Computed values

wurtzite AlN with Zn on 16.7% of the cation sites and Ti on 16.7% of the cation sites (stress-free, one quasi-random Al32Zn8Ti8N48 cell, uniform polarization reversal through the layered hexagonal structure) was studied in DFT (r2SCAN) (remark: not checked against measurements), where its switching barrier equals 164.4 meV per formula unit, its energy of the reversed state relative to the start, with the dopants left in place equals -2.2 meV per formula unit and its spontaneous polarization (half the charge switched along c) equals 128.6 μC/cm².

gaseous iPr-amd (name: the neutral radical of the N,N'-diisopropylacetamidinato ligand) was studied in ωB97M-V//ωB97X-D3(BJ), where its change in the cation's energy on relaxing from the neutral's geometry (the cation is rearranged) equals -3.26 eV and its change in the anion's energy on relaxing from the neutral's geometry equals -0.13 eV.

The F_{O} defect in rutile (titanium dioxide) (charge +1, atom: O with 3 Ti at 1.82 to 2.02 Å, 3.9 Å from the defect) was studied in PBEsol ΔSCF on r2SCAN geometries (remark: such values missed their lab check), where its core-level O 1s binding-energy shift (relative to the perfect crystal) equals 0.29 eV.

the gas-phase dissociative ionization e⁻ + CoCl2(NCMe) → CoCl(NCMe) + Cl⁺ + 2 e⁻ (NCMe: acetonitrile) was studied in PBE0-D3(BJ)//ωB97X-D3(BJ) (remark: not checked against measurements), where its thermochemical threshold energy at 0 K equals 16.50 eV.

adsorbed CCHCHO on Ru(0001) was studied in rev-vdW-DF2, where its net Bader charge on the adsorbate equals -0.81 e, its work function change on adsorption (one adsorbate per 1.02 nm²) equals -0.47 eV and its highest harmonic wavenumber of the adsorbate equals 3044 cm-1.

the gas-phase dissociative electron attachment e⁻ + AlMe2(OEt) → AlMe(OEt) + CH3⁻ was studied in CCSD(T)//ωB97X-D3(BJ) (remark: not checked against measurements), where its thermochemical threshold energy at 0 K equals 3.47 eV.

Within DFT (r2SCAN), an O atom (bonded to 1 In and 2 Zn; 3.01 Å from the defect) at interstitial H (charge -1; as H on metal; nearest metals Zn at 1.6 Å, In at 2.0 Å, Zn at 3.2 Å, Zn at 3.3 Å and In at 3.7 Å) in low-density non-crystalline InGaZnO4 (mass density 5.53 g/cm³) (remark: not checked against measurements; a learned potential made the glass; usually not the lowest form at this charge; without the cell's charged background, about 0.2 eV higher per unit of positive charge; with the core hole its sign may differ) is found to have an initial-state O 1s binding-energy shift (relative to its element's mean in the defect-free film) of -0.50 eV and an initial-state O 1s binding-energy shift (relative to the same atom without the defect) of -0.20 eV.

a peroxide O-O bond arising from self-trapping of holes (net charge +2) in the amorphous Ga2O3 network (within a few Å of a VBM O site, initial bonds: O–Ga 1.81 Å, O–Ga 1.90 Å, O–Ga 1.94 Å) was studied in DD-PBE0 (remark: a learned potential made the glass; not checked against measurements, and a related check on crystals missed; one site in one model; includes a lasting rearrangement of the glass), where its transition level below conduction band (+2/0) equals 3.23 eV and its transition level above valence band (+2/0) equals 1.73 eV.

The V_{Si} defect in RhSi (rhodium silicide) (Pnma) was studied in PBEsol + defect scattering theory (remark: not checked against measurements; only the initial slope, as a whole at.% may add far less), where its residual resistivity in the dilute limit (averaged over directions) equals 287 μΩ cm per at.%.

Within r2SCAN-D4//ωB97X-D3(BJ), the gas-phase dissociative ionization e⁻ + Ta(allyl)Cl4 → TaCl4⁺ + allyl + 2 e⁻ (remark: not checked against measurements) is found to have a thermochemical threshold energy at 0 K of 8.76 eV.

The ligand transfer O* + Hhfac → O-H* + hfac*, which hands hfac to a top Si atom (originally bonded to 4 O) on amorphous SiO2 with a free OH coverage of 1.4 per nm² (surface area of 1.45 nm² per cell) was studied in RPBE//r2SCAN+rVV10 (remark: not checked against measurements; a higher saddle may lie on the way; one patch of a glass that a learned potential made; other bonds change too; the barrier may be largely the molecule's release from another site; the site is in a strained three-membered ring; the surface is metastable, as it has a lower form), where its reverse barrier equals 1.16 eV.

Within harmonic transition-state theory on optB88-vdW//rev-vdW-DF2, CH2CC(a) → CHCC(a) + H(a) on the Co(0001) facet (remark: the same calculation in rev-vdW-DF2 missed its lab check on barriers) is found to have a log10 of the forward rate constant in s⁻¹ (200 °C) of 4.5, a log10 of the forward rate constant in s⁻¹ (300 °C) of 5.9, a log10 of the forward rate constant in s⁻¹ (400 °C) of 7.0 and a log10 of the backward rate constant in s⁻¹ (300 °C, per site at unit coverages) of 6.9.

The Li_{i} defect in 4H-silicon carbide (4H polytype, +1 charge state, defect concentration 1×10²⁰ cm⁻³, free-carrier scattering neglected, directionally averaged) was studied in r2SCAN + T-matrix and Boltzmann transport (remark: this method missed its lab check on dopants that give free carriers; the defect's scattering is probably a little low), where its lattice thermal conductivity at 300 K (with only the defect's force-constant change, as if it had no mass) equals 357 W/(m K).

Within scalar-relativistic r2SCAN, an isolated pair of neutral As and Mo atoms (lowest electronic state found, positive if the Mo end is positive) is found to have a dipole moment (2.2 Å apart) of 3.30 D.

A free-standing 3.13 nm thick (100) film of RhAl (Pm-3m) (21 atomic layers, both faces Al-terminated) was studied in RPBE on rescaled r2SCAN geometries (remark: not checked against measurements), where its excess energy over the bulk crystal (0 K, surplus atoms referred to Al metal) equals 0.081 eV/atom and its excess energy per nominal surface area (0 K, surplus atoms referred to Al metal) equals 1.50 J/m².

Within RPBE//r2SCAN+rVV10, gaseous InF(CH3)2 (remark: only r2SCAN+rVV10 has a lab check's verdict) is found to have a dimerisation energy (per dimer, negative if bound) of -1.38 eV.

Interstitial Ta in diamond-cubic Ge (Fd-3m) (in the lowest form on its migration path) was studied in hybrid DFT (HSE06) (remark: the same calculation in r2SCAN missed its lab check), where its relaxation volume (charge +2, Fermi level at the valence band top) equals 17.3 Å³ and its relaxation volume (charge +2, Fermi level at the conduction band bottom) equals 33.6 Å³.

SiH4 on bare WC(0001) (W termination) (intact molecule, surface coverage 1.14 nm^-2) was studied in RPBE (remark: at best metastable, as a reacted form is lower in r2SCAN+rVV10), where its shortest bond from adsorbate Si to surface W equals 2.57 Å.

Within HSE06-D3(BJ)//r2SCAN+rVV10, the etch step CHF3(g) → CHF2 (on 1 O and 2 Sr) + F (on 4 Sr and 1 Ti) (CHF3 breaking its C-F bond) on bare tetragonal SrTiO3(001), SrO-ended (1.21 nm² cell) (remark: not checked against measurements) is found to have a reaction energy (from the separated reactants to the product) of -2.97 eV.

the carbon–vanadium neutral-atom pair in isolation (state: lowest found, energy reference: free atoms) was studied in scalar-relativistic PBE0 (remark: not checked against measurements), where its interaction energy (0.1 Å apart) equals 10055.3 eV, its interaction energy (0.125 Å apart) equals 7047.7 eV, its interaction energy (0.15 Å apart) equals 5182.1 eV, its interaction energy (0.2 Å apart) equals 3028.7 eV, its interaction energy (0.25 Å apart) equals 1887.2 eV and its interaction energy (0.3 Å apart) equals 1240.7 eV.

Within hybrid DFT (HSE06), V on Al's site in wurtzite AlN (P63mc) (neutral, 2 unpaired electrons) is found to have an on-site force constant of V (softest direction) of 16.0 eV/Å², an on-site force constant of V (intermediate direction) of 22.6 eV/Å² and an on-site force constant of V (stiffest direction) of 22.6 eV/Å².

CH3C(CH)(CH3)NH2* → CH3C(CH)CH3* + NH2* on Cu(111) was studied in rev-vdW-DF2 (remark: this method missed its lab check), where its activation barrier from the adsorbed reactant equals 1.17 eV.

Within r2SCAN with half a core hole, an O atom (of a hydroxyl; neighbours Zn at 2.13 Å (which has 5 O), In at 2.20 Å (6 O), In at 2.28 Å (5 O); H at 1.003 Å; 1.0 Å from the defect) at interstitial H (charge +1; as a hydroxyl; nearest metals Zn at 2.4 Å, In at 2.6 Å, Ga at 2.6 Å, In at 2.7 Å and In at 2.8 Å) in In-Ga-Zn oxide (amorphous, 10:1:1 metal atomic ratio) (1 eV line broadening, absolute energy scale set by the measured peak of ZnO) (remark: not checked against measurements; a learned potential made the glass) is found to have a peak cross-section of the O K-edge absorption (1st of 3 peaks) of 0.90 Mb, a peak cross-section of the O K-edge absorption (2nd of 3 peaks) of 1.30 Mb and a peak cross-section of the O K-edge absorption (3rd of 3 peaks) of 1.45 Mb.

Within scalar-relativistic r2SCAN, an isolated pair of neutral Mn and Xe atoms (lowest electronic state found) is found to have an energy of the next electron configuration found above the lowest (1.4 Å apart) of 0.36 eV, an energy of the next electron configuration found above the lowest (1.5 Å apart) of 0.19 eV, an energy of the next electron configuration found above the lowest (1.6 Å apart) of 0.07 eV, an energy of the next electron configuration found above the lowest (1.8 Å apart) of 0.19 eV, an energy of the next electron configuration found above the lowest (2 Å apart) of 0.59 eV and an energy of the next electron configuration found above the lowest (2.2 Å apart) of 0.56 eV.